Computed values

At the r²SCAN level, an O vacancy (charge +2) in amorphous phase of InGaZnO4 (270 K/ps quench) (remark: not checked against measurements; a learned potential made the glass; with the core hole its sign may differ; some sites aren't minima in HSE06; some sites include a lasting rearrangement of the glass) shows a 1σ of the initial-state O 1s ΔBE across 34 sites (mean over O within 4 Å of the defect, vs. the same atoms without the defect) of 0.15 eV. According to PBEsol, the band of the Pt-C stretch of CH3 bonded to Pt (2 modes per cell) at the reacting site after the step Pt(MeCp)Me3 → C9H15Pt* + H* (Pt(MeCp)Me3 dissociates at a C-H bond of the ring's methyl) on Ir(111) with 0.25 ML of O in fcc hollows, (2×2) (cell area 1.0 nm²) (remark: the product may have lower forms) has a mean internuclear distance r of the bonds taking part in the stretch of 2.046 angstrom. At the r²SCAN on r²SCAN+rVV10 geometries level, an N atom (in C8H26HfN4; bonded to H, 2 C and Hf; donating an H bond to O; one of 2 alike) of reacted Hf(NMe2)4 (turned into C8H26HfN4 (with H2 from the slab, on O)) on a-Ta2O5 with OH coverage of 4.7 nm⁻² (coverage 0.79 × 10¹⁴ cm⁻²) (remark: one small patch, and a learned potential made the glass; the surface is metastable, as it has a lower form; other products may be lower) shows a N Bader charge (ground state) of -1.24 e, a Bader charge of N with the core hole (hole charge included) of -1.22 e, an adsorbate Bader electron gain in the core-hole state (overstates charge transfer) of 0.10 and an initial-state N 1s CLS range over like atoms (max − min) of 0.24 eV. According to PBE0-D3(BJ)//ωB97X-D3(BJ), the gas-phase dissociative ionization e⁻ + MnCp(CO)2(NCMe) → Mn(CO)2(NCMe) + Cp⁺ + 2 e⁻ (NCMe: acetonitrile) (remark: not checked against measurements; the double hybrid and the other functionals disagree) has a 0 K thermochemical threshold energy of 11.83 eV. According to PW6B95-D3(BJ)//ωB97X-D3(BJ), an intermediate of the gas-phase ligand exchange Rh(acac)(cod) + AlCl3 → Rh(cod)Cl + Al(acac)Cl2 (singlet, with both the old and the new bonds; acac: acetylacetonate, cod: 1,5-cyclooctadiene) (remark: not checked against measurements) has a H(298 K) − ΣH(free reactants, 298 K) of -164.7 kJ mol⁻¹. At the RPBE on r²SCAN geometries level, interstitial Sn in Mo3Si (Pm-3n) (remark: not checked against measurements; it pushes an atom of Si off its site) shows a dissolution energy of Sn, referenced to bulk Sn of 7.13 eV. According to HSE06 on r²SCAN+rVV10 geometries, Mg/Ti co-substituted wurtzite GaN with cation-site fractions of 16.7% Mg and 16.7% Ti ((0001) film, in-plane biaxial strain 0%, a single quasi-random Ga32Mg8Ti8N48 configuration, best (lowest) unconstrained path found for reversing P in 48 f.u.) has a calculated bandgap (at the transition state) of 2.63 eV. At the r²SCAN with semicore states level, a Zn atom (bonded to 4 O at 1.98 to 2.03 Å) in amorphous In-Zn oxide (In:Zn = 1:1) (defect-free, quenched sample 5) (remark: such values missed their lab check; a learned potential made the glass) shows a ⁶⁷Zn quadrupolar coupling constant C_Q of 20.0 MHz. According to HSE06, chromium on the aluminum site in InAl3P4 (P-43m) (atomically ordered alloy) has a d_min(Cr–P), q = -2 of 2.45 angstrom and an off-center displacement of Cr (charge state -2) of 0.00 angstrom. At the harmonic transition-state theory on r²SCAN+rVV10//rev-vdW-DF2 level, the reaction Ta((CH3)3CN)(HN(CH3)2)(N(CH3)2)(NH)* → Ta((CH3)3CN)(N(CH3)2)(NH)* + HN(CH3)2* on N-terminated ε-TaN(10-11) (remark: the same calculation in rev-vdW-DF2 missed its lab check on barriers; only an estimate, as no saddle converged) shows a log10 of the forward rate constant in s⁻¹ at 200 °C of 6.9, a log10 of the forward rate constant in s⁻¹ at 300 °C of 8.2, a log10 of the forward rate constant in s⁻¹ at 400 °C of 9.1 and a 300 °C reverse rate constant per site at unit coverages, log10(k/s⁻¹) of -4.1. According to rev-vdW-DF2, F absorbed interstitially just under the Si-terminated PtSi(011) surface (axes b < a < c, 1.3 F atoms/nm², most stable site up to 2.37 Å deep) (remark: this method missed its lab check on pure metals) has a ΔE_abs = E(host + F) + ½ E(H2, gas) − E(host) − E(HF, gas) of 1.41 eV and an energy relative to adsorbed F of 3.22 eV. According to r²SCAN, an O atom (bonded to 2 In, 1 Ga and 1 Zn; 3.33 Å from the defect) at interstitial H (charge +1; as a hydroxyl; nearest metals Zn at 2.4 Å, Zn at 2.4 Å, In at 2.5 Å, In at 2.6 Å and In at 2.7 Å) in non-crystalline In–Ga–Zn oxide with [In]:[Ga]:[Zn] = 2:1:3 (remark: not checked against measurements; a learned potential made the glass; without the cell's charged background, about 0.2 eV higher per unit of positive charge; with the core hole its sign may differ) has an O 1s XPS binding energy shift (initial-state approximation) referenced to the mean of all O sites in the defect-free film of -0.04 eV and an O 1s binding energy shift without final-state effects, relative to the same atom in the absence of the defect of 0.09 eV.